| crystal | space group | case | method | remark | result | lab value |
|---|---|---|---|---|---|---|
| wolframite-type indium niobate | - | arsenic atom occupying a niobium lattice site, 1 in 4 | DFT-HSE06 | doubtful: it includes the strain energy of another functional's geometry | substitution energy E_sub 6.0 eV | - |
| AlGa4InP4Sb2 | Cm | - | PET-MAD-S 1.6 (machine-learned potential) | - | longitudinal wave velocity of the polycrystalline aggregate 4.970 km s⁻¹; polycrystalline shear wave velocity 2.838 km s⁻¹; elastic-constant Debye temperature T_D 325.8 K | - |
| VW intermetallic | Cmmm | (100) face, 13.8 Å film | DFT-PBEsol | - | surface energy γ 3.8 J m⁻² | - |
| Mg4La3Sc intermetallic | P4/mmm | neutral magnesium vacancy (9-fold site), 32-atom cell | DFT-r2SCAN | - | density of states within about 0.4 eV of the Fermi energy 1.079 states/eV per atom | - |
| strontium scandium telluride (SrSc2Te4) | P21/m | - | DFT-HSE06 | - | theoretical largest energy gap near the Fermi level 0.793 eV; theoretical HOMO-LUMO energy gap ΔE_HL 0.793 eV | - |
| Nb4W3 intermetallic | R-3m | - | HISS+SOC | - | density of states within about 0.2 eV of the Fermi energy 0.760 states/eV per atom | - |
| cesium magnesium thallium telluride (CsMgTlTe2) | C2/m | (010) face, 7.0 Å film | AM05 | - | E_vac − E_VBM 3.7 eV | - |
| Y4AgAl3 intermetallic | P4/mmm | (110) face, 5.0 Å film | DFT-PBEsol | - | work function 3.1 eV | - |
| Ti5MoCu2 intermetallic | I4/mmm | - | MS0 | doubtful: it includes the strain energy of another functional's geometry | formation energy from the elements -0.1 eV atom⁻¹ | - |
| SiO2 (silicon dioxide) | Pnnm | nitrogen atom occupying an oxygen lattice site (site 1 of 3), 3.12% N | DD-RSH-CAM | doubtful | theoretical largest energy gap near the Fermi level 7.301 eV | undoped SiO2 (quartz, P3121): band gap = 9.0 eV (approximate) |
| YCu4Al2 intermetallic | I4/mmm | (101) face, 11.9 Å film | DFT-HSE06 | doubtful: it includes the strain energy of another functional's geometry | surface energy γ 1.5 J m⁻² | - |
| RbSeS2 | P1 | - | DFT-PBEsol | - | mean high-frequency relative permittivity 7.327; polarization-averaged long-wavelength refractive index 2.707 | - |